{"formula": "orthorhombic La3Pt2Cu2Ge4", "sg": "Immm", "case": "neutral La interstitial (La_i), 33-atom simulation cell", "xc": "DFT (r2SCAN)", "largest displacement of a host atom [Å]": 1.171}
{"formula": "Zn5S2SeTe2", "sg": "Cm", "case": "neutral Se interstitial, 30-atom cell", "xc": "hybrid DFT (HSE06)", "largest displacement of a host atom [Å]": 1.135}
{"formula": "hexagonal Y10Sn3Te3", "sg": "P-62m", "case": "neutral Te interstitial (Te_i), 32-atom simulation cell", "xc": "DFT (r2SCAN)", "largest displacement of a host atom [Å]": 0.220}
{"formula": "monoclinic AlPS4", "sg": "C2/m", "case": "neutral vacant S site (VS) (1-fold site), 48-atom simulation cell", "xc": "r2SCAN+D3(BJ)", "largest displacement of a host atom [Å]": 0.288}